Simulation summary

| compound | system | theory | remark | result |
|---|---|---|---|---|
| bare Ru(0001) | reaction Ru(tmm)(CO)3 → Ru(tmm)(CO)3* (between the inhibitors; Ru(tmm)(CO)3 = tricarbonyl(trimethylenemethane)ruthenium) at a full inhibitor layer of thiophene (bound by thiophene → C4H4S*; 2.5 per nm²), less one molecule per cell,, 1.57 nm² cell | r2SCAN+rVV10 | not checked against measurements; the top may be a constrained point on the way into the layer | transition-state energy referenced to the reactants at infinite separation -0.59 eV; ΔE‡ (from the adsorbed state) 0.25 eV |
| amorphous SiO<sub>2</sub> with 4.1 OH/nm² | reaction O-[C5H13O2Si]* + Ru(EtCp)2 → O-Ru(EtCp)* + [C5H13O2Si]EtCp (Ru(EtCp)2 = bis(ethylcyclopentadienyl)ruthenium) at a full inhibitor layer of trimethoxy(propyl)silane (bound by Si(nPr)(OMe)3 + H* → SiC5H13O2* + CH4O; 2.8 per nm²), lateral cell area: 1.45 nm² | rev-vdW-DF2//r2SCAN+rVV10 | not checked against measurements; from a constrained structure, not a true saddle; one patch of a glass that a learned potential made; the slab has a lower form | transition-state energy referenced to the reactants at infinite separation 5.08 eV; ΔE‡ (from the adsorbed state) 5.67 eV |
| hydroxylated monoclinic ZrO2(-111), with 4.5 bridging OH per nm² | reaction [C5H13O2Si]* + Hf(NMe2)4 → NMe2* + [C5H13O2Si]Hf(NMe2)3* (Hf(NMe2)4 = tetrakis(dimethylamido)hafnium) at a full inhibitor layer of trimethoxy(propyl)silane (bound by Si(nPr)(OMe)3 + H* → SiC5H13O2* + CH4O; 2.3 per nm²), 1.33 nm² cell | rev-vdW-DF2//r2SCAN+rVV10 | not checked against measurements; from a constrained structure, not a true saddle | transition-state energy referenced to the reactants at infinite separation 3.61 eV; ΔE‡ (from the adsorbed state) 4.14 eV |
| clean TiN(100) | reaction MoOF4 → MoOF3* + F* at a full inhibitor layer of bis(dimethylamino)dimethylsilane (bound by SiMe2(NMe2)2 → SiC4H12N* + C2H6N*; 1.1 per nm²), lateral cell area: 1.78 nm² | r2SCAN+rVV10 | not checked against measurements; its electronic state is in doubt | transition-state energy referenced to the reactants at infinite separation -3.75 eV; ΔE‡ (from the adsorbed state) 1.24 eV; transition-state energy difference between the inhibited and uninhibited surfaces (inhibited − uninhibited, each at its best site) 0.30 eV; ΔE<sub>rxn</sub> (separated reactants → adsorbed products) -4.84 eV |
| clean NiAl(110) | reaction Hf(NMe2)4 → C8H23HfN4* + H* (by C-H scission; Hf(NMe2)4 = tetrakis(dimethylamido)hafnium) at a full inhibitor layer of aniline (bound by aniline → C6H6N* + ½ H2; 4.3 per nm²), less one molecule per cell,, lateral cell area: 0.92 nm² | rev-vdW-DF2//r2SCAN+rVV10 | not checked against measurements | transition-state energy referenced to the reactants at infinite separation 0.81 eV; transition-state energy difference between the inhibited and uninhibited surfaces (inhibited − uninhibited, each at its best site) 1.93 eV |
| porous organosilicate glass (SiCOH) with two methyl groups to three Si (modelled as Si27C18O45H54) | reaction Si-O + H2O → Si-OH + H-O of one molecule with one Si-O bond, at one 1.61 Å bond picked for a low transition state, with the attacked Si bonded to 4 O, and the leaving O to 2 Si at an angle of 148° to the bond | rev-vdW-DF2 on r2SCAN+rVV10 geometries | barely checked against measurements; the glass is a bond-switching model; probably about 0.2 eV too low, to judge by coupled cluster on molecules | reaction barrier measured from the free molecule and the empty glass 0.91 eV; barrier height from the molecule's lowest-energy configuration adjacent to the bond 1.20 eV |
| NH<sub>2</sub>/NH-terminated amorphous Si<sub>3</sub>N<sub>4</sub> (4.3 NH<sub>2</sub>/nm², 4.3 NH/nm²) | reaction [C5H7O2]* + Ru(dmpd)2 → dmpd* + [C5H7O2]Ru(dmpd) (Ru(dmpd)2 = bis(2,4-dimethylpentadienyl)ruthenium) at a full inhibitor layer of acetylacetone (enol) (bound by Hacac + NH2* → C5H7O2* + NH3; 3.4 per nm²), lateral cell area: 1.16 nm² | optB88-vdW//r2SCAN+rVV10 | not checked against measurements; from a constrained structure, not a true saddle; its edge-sharing tetrahedra may be unusually reactive; one patch of a glass that a learned potential made; the slab has a lower form | transition-state energy referenced to the reactants at infinite separation 6.89 eV; ΔE‡ (from the adsorbed state) 7.80 eV |
| amorphous Al2O3 with 7.2 OH per nm² | reaction HexSH → C6H13S* + H* (by S-H scission; HexSH = hexanethiol), 1.11 nm² cell | ωB97M-V//r2SCAN+rVV10 | r2SCAN+rVV10 missed its lab check on barriers; one patch of a glass that a learned potential made; the slab has a lower form | transition-state energy referenced to the reactants at infinite separation -0.28 eV |
| amorphous HfO2 with 6.7 OH per nm² | reaction HfCl4 → HfCl3* + Cl* at a full inhibitor layer of trimethoxy(propyl)silane (bound by Si(nPr)(OMe)3 + H* → SiC5H13O2* + CH4O; 2.5 per nm²), less one molecule per cell,, 1.19 nm² cell | r2SCAN+rVV10 | not checked against measurements; from a constrained structure, not a true saddle; one patch of a glass that a learned potential made | transition-state energy referenced to the reactants at infinite separation -1.06 eV; ΔE‡ (from the adsorbed state) 0.66 eV; transition-state energy difference between the inhibited and uninhibited surfaces (inhibited − uninhibited, each at its best site) 1.22 eV |
| clean (110) facet of W | reaction HfCl4 → HfCl3* + Cl* at a full inhibitor layer of 1,3-diisopropylimidazol-2-ylidene (bound by IiPr → C9H15N2* + ½ H2; 1.3 per nm²), less one molecule per cell,, lateral cell area: 1.48 nm² | optB88-vdW//r2SCAN+rVV10 | not checked against measurements; from a constrained structure, not a true saddle | transition-state energy referenced to the reactants at infinite separation -2.43 eV; ΔE‡ (from the adsorbed state) 0.50 eV; transition-state energy difference between the inhibited and uninhibited surfaces (inhibited − uninhibited, each at its best site) 0.01 eV |
| clean (110) facet of Mo | reaction [C4H7O]* + Mo(NtBu)2(NMe2)2 → NMe2* + [C4H7O]Mo(NtBu)2(NMe2)* (Mo(NtBu)2(NMe2)2 = bis(tert-butylimido)bis(dimethylamido)molybdenum) at a full inhibitor layer of butanal (bound by butanal → C4H7O* + ½ H2; 5.9 per nm²), less one molecule per cell,, lateral cell area: 1.54 nm² | r2SCAN+rVV10 | not checked against measurements; from a constrained structure, not a true saddle | transition-state energy referenced to the reactants at infinite separation 5.03 eV; ΔE‡ (from the adsorbed state) 5.77 eV |
| clean (0001) facet of Co | reaction Hf(NMe2)4 → Hf(NMe2)3* + NMe2* (Hf(NMe2)4 = tetrakis(dimethylamido)hafnium) at a full inhibitor layer of aniline (bound by aniline → C6H6N* + ½ H2; 2.0 per nm²), less one molecule per cell,, lateral cell area: 1.47 nm² | rev-vdW-DF2//r2SCAN+rVV10 | not checked against measurements; from a constrained structure, not a true saddle; the top may be a constrained point on the way into the layer | transition-state energy referenced to the reactants at infinite separation -0.96 eV |
| Si<sub>30</sub>C<sub>10</sub>O<sub>55</sub>H<sub>30</sub> supercell representing OSG (SiCOH) with 1 terminal methyl per 3 Si | reaction Si-CH3 + H2 → Si-H + CH4 of one molecule with one Si-CH3 bond, at one 1.83 Å Si–C linkage selected for a low-energy saddle point, target Si bonded to 3 O and 1 C, leaving C to 3 H and 1 Si, with Si–C–X angles of 107°, 112° and 113° | rev-vdW-DF2 on r2SCAN+rVV10 geometries | barely checked against measurements; the glass is a bond-switching model; other bonds change too; probably about 0.2 eV too low, to judge by coupled cluster on molecules | reaction barrier measured from the free molecule and the empty glass 2.84 eV; barrier height from the molecule's lowest-energy configuration adjacent to the bond 2.93 eV |
| amorphous Ta<sub>2</sub>O<sub>5</sub> with 4.7 OH/nm² | reaction O-[C4H12NSi]* + Hf(NMe2)4 → O-Hf(NMe2)3* + [C4H12NSi]NMe2 (Hf(NMe2)4 = tetrakis(dimethylamido)hafnium) at a full inhibitor layer of bis(dimethylamino)dimethylsilane (bound by SiMe2(NMe2)2 + H* → SiC4H12N* + C2H7N; 3.1 per nm²), less one molecule per cell,, lateral cell area: 1.27 nm² | rev-vdW-DF2//r2SCAN+rVV10 | not checked against measurements; from a constrained structure, not a true saddle; one patch of a glass that a learned potential made; other bonds change too; the slab has a lower form; the true top may be higher | transition-state energy referenced to the reactants at infinite separation 0.71 eV; ΔE‡ (from the adsorbed state) 1.35 eV |
| borosilicate glass (BSG) with 4 B atoms per 15 Si atoms (Si<sub>30</sub>B<sub>8</sub>O<sub>72</sub> cell) | reaction Si-O + H2O → Si-OH + H-O of one molecule with one Si-O bond, average of 3 typical bonds | r2SCAN+rVV10 | barely checked against measurements; the glass is a bond-switching model; probably about 0.2 eV too low, to judge by coupled cluster on molecules; at some sites a higher saddle may lie on the way | reaction barrier measured from the free molecule and the empty glass 1.25 eV; barrier height from the molecule's lowest-energy configuration adjacent to the bond 1.64 eV |
| Si-rich hydrogenated amorphous silicon nitride (a-SiN:H, 13 at.% H, Si<sub>52</sub>N<sub>56</sub>H<sub>16</sub> supercell) | reaction Si-N + H2O → Si-OH + H-N of one molecule with one Si-N bond, average of 3 typical bonds | PBE0-D3(BJ) on r2SCAN+rVV10 geometries | barely checked against measurements; the glass is a bond-switching model; probably about 0.2 eV too low, to judge by coupled cluster on molecules; many such bonds gave no path; at some sites the attacked bond doesn't fully break | reaction barrier measured from the free molecule and the empty glass 1.35 eV |
| borophosphosilicate glass with three B and two P to 14 Si (modelled as Si28B6P4O75) | reaction P=O + NH3 → P(NH2)-OH of one molecule with one P=O bond, at one 1.45 Å bond picked as typical, with the attacked P bonded to O at 1.45, O at 1.56, O at 1.56 and O at 1.58 Å, and the double bond's O to 1 P | PBE0-D3(BJ) on r2SCAN+rVV10 geometries | barely checked against measurements; the glass is a bond-switching model; probably about 0.2 eV too low, to judge by coupled cluster on molecules | reaction barrier measured from the free molecule and the empty glass 1.50 eV |